GaAs (F-43m), nickel interstitial at the As-core 90-degree Shockley partial, Burgers vector 1/6⟨112⟩, line along ⟨110⟩, glide plane (111), core structure: glide set, with the double-period reconstruction, one defect per 16.0 Å of line
functional: DFT (r2SCAN)
remark: this method missed its lab check in Si; includes the potential of a charged line, which depends on the cell
defect–dislocation binding energy at midgap EF, q = -1 at the core and q = 0 in the bulk, positive for attraction: 1.13 eV

the reaction CCHCHCHCHC* → CCHCHCCHC* + H* on Rh(111)
functional: RPBE//rev-vdW-DF2
activation barrier relative to the adsorbed reactant: 0.82 eV

C (Fd-3m), Pt_C defect, charge state +2
functional: hybrid DFT (HSE06)
remark: from a small supercell, whose images affect the defect strongly
isotropic on-site force constant of Pt: 48.7 eV/Å²

fluorinated α-Al2O3(0001), with 15.3 F per nm², reaction Al* + 3 F* + SiBr4(g) → Al vacancy + AlF2Br(g) + SiFBr3(g) at a top Al atom (originally bonded to 3 O and 3 F), 1.37 nm² cell
functional: rev-vdW-DF2//r2SCAN+rVV10
remark: r2SCAN+rVV10 missed its lab check on which materials etch
overall reaction energy, normalized per atom removed: 3.77 eV

perovskite NdScO3, stress-free, space group Pnma, pseudocubic axes a ≤ b ≤ c
functional: DFT (LDA)
remark: the same calculation in PBEsol on the r2SCAN+rVV10 structure missed its lab check
clamped-ion permittivity ε∞,a: 4.81
high-frequency dielectric constant along b: 5.05
ε∞ along c: 5.05

clean Co(0001), reaction [C5H14NSi]* + Ru(EtCp)2 → EtCp* + [C5H14NSi]Ru(EtCp)* (Ru(EtCp)2 = bis(ethylcyclopentadienyl)ruthenium) at a full inhibitor layer of (dimethylamino)trimethylsilane (bound by SiMe3(NMe2) → SiC5H14N* + ½ H2; 2.0 per nm²), 1.47 nm² surface unit cell
functional: r2SCAN+rVV10
remark: not checked against measurements; a structure isn't fully relaxed; from a constrained structure, not a true saddle
transition-state energy relative to the separated reactants: 2.33 eV
ETS − EIS, with the adsorbed state as initial state (IS): 3.22 eV

the second intermediate in the aqueous cleavage of the Si-N bond of SiF3-N(SiH3)2 (a cluster model of silicon nitride) by water (helped by H2PO4⁻), 3 further explicit waters, etchant at 1 mol/L, associative path; at this point: adduct
functional: ωB97M-V/SMD//B3LYP-D4
Wiberg bond index (WBI) for the Si-N bond to the departing group: 0.62
q_IAO(central Si): 1.89 e
leaving-nitrogen IAO charge: -1.33 e

first intermediate in the aqueous cleavage of the Si-N bond of Si(NH2)3-N(SiH3)2 (a cluster model of silicon nitride) by F⁻ with NH4⁺, 3 further explicit waters, etchant at 1 mol/L, its parts already together, associative path; at this point: adduct
functional: ωB97M-V/SMD//B3LYP-D4
Wiberg bond index (WBI) for the Si-N bond to the departing group: 0.60
q_IAO(central Si): 1.71 e
leaving-nitrogen IAO charge: -1.32 e
Si-O Wiberg bond order (new bond): 0.66

HI adsorbed on Sc/Si-terminated ScSi(010) (axes c < a < b)
functional: r2SCAN+rVV10//rev-vdW-DF2
remark: the same calculation in rev-vdW-DF2 missed its lab check
adsorbate binding energy (negative = attractive): -0.70 eV

SiH2(NHtBu)2 adsorbed on bare Ir(111), coverage 0.63 per nm², reacted: split into SiC8H20N2 (on Ir) and 2 × H (on Ir), 2 Si-H bonds opened
functional: rev-vdW-DF2
remark: the same calculation in r2SCAN+rVV10 missed its lab check; other products may be lower
adsorption energy with surface reaction, referenced to the gas-phase molecule (exothermic negative): -3.91 eV

centrosymmetric orthorhombic (Pbcn) Hf0.5Zr0.5O2 with Sn dopants on 37.5% of the metal sites, zero pressure, one Sn12Hf10Zr10O64 SQS
functional: HSE06 on r2SCAN+rVV10 geometries
remark: not checked against measurements; the monoclinic phase is strongly distorted
total energy relative to monoclinic: -30.2 meV per formula unit

Ta at the Σ13(431)[-111] symmetric tilt GB in bcc Mo, substitutional at Mo site, 3.95 solute atoms/nm²
functional: PBEsol + Landauer transport
remark: the same calculation in r2SCAN missed its lab check on pure metals' clean boundaries; may not be converged
excess specific resistance relative to the clean boundary: -0.002 fΩ m²
AR: 0.768 fΩ m²
mean electron reflection probability: 48.5 %
Landauer conductance per unit area: 0.6309 ×10¹⁵ S/m²